{"formula": "zircon-type holmium(III) arsenate", "case": "Si substitutional on As", "xc": "HSE", "remark": "further charges may be stable; 4f levels left out", "(0/-1) acceptor level above the valence band [eV]": 1.20, "(0/-1) acceptor level below the conduction band [eV]": 4.87}
{"formula": "Sr5V3O12F", "sg": "P63/m", "case": "O vacancy, site 6h at 0.53 0.13 0.25", "xc": "r2SCAN with HSE06 band edges", "remark": "further charges may be stable", "(+2/+1) double donor level above the valence band [eV]": 3.59, "(+2/+1) double donor level below the conduction band [eV]": 2.07, "(+1/0) donor level above the valence band [eV]": 4.02, "(+1/0) donor level below the conduction band [eV]": 1.64}
{"formula": "CdBeS2", "sg": "Pna21", "case": "In on Cd's site", "xc": "HSE", "(+1/0) donor level above the valence band [eV]": 2.91, "(+1/0) donor level below the conduction band [eV]": 0.69, "(0/-1) acceptor level above the valence band [eV]": 2.97, "(0/-1) acceptor level below the conduction band [eV]": 0.62}
{"formula": "Al2MoO6", "sg": "No. 136", "case": "Nb substitutional on Mo", "xc": "DD-RSH-CAM", "remark": "further charges may be stable", "(0/-1) acceptor level above the valence band [eV]": 1.15, "(0/-1) acceptor level below the conduction band [eV]": 1.90}